Task: estimate the PBEsol ΔSCF on r2SCAN+rVV10 geometries result for a C atom (in C6H16NSi; bonded to 3 H and C; one of 4 alike) of reacted SiH3(NiPr2) (split into C6H16NSi (on O) and H (on Zn)) on hydroxylated wurtzite ZnO(0001), with 5.6 bridging OH per nm² (coverage 0.92 per nm²) (remark: its lab check passed, but had no case like this; the slab has an unscreened polarization field; the slab's own field lowers the top's lines by roughly 0.2 eV against the substrate's; other products may be lower).
Answer: C 1s binding energy (referenced to the vacuum level of the adsorbate-free surface, calibrated to one measured line) 288.45 eV

Q: What does PBEsol ΔSCF on r2SCAN+rVV10 geometries give for a C atom (in C6H15O3Si; bonded to 3 H and C; one of 3 alike) of reacted Si(OEt)4 (split into C6H15O3Si (on Hf and O) and C2H5O (on Hf)) on surface-fluorinated monoclinic HfO2(001) bearing 7.6 bridging fluorine atoms per square nanometer (coverage 0.95 × 10¹⁴ cm⁻²) (remark: its lab check passed, but had no case like this; one of several forms of this termination; the surface is metastable, as it has a lower form; other products may be lower)?
A: The C 1s binding energy (referenced to the vacuum level of the adsorbate-free surface, calibrated to one measured line) is 290.75 eV.